Computed values

Q: What does DFT-PBEsol give for random substitution of tungsten by antimony in W [Im-3m] (3.0 per 100 lattice sites)?
A: The typical distance from Sb to the nearest Sb is 5.35 Å, the typical distance from Sb to the nearest W is 2.77 Å and the typical distance from W to the nearest W is 2.71 Å.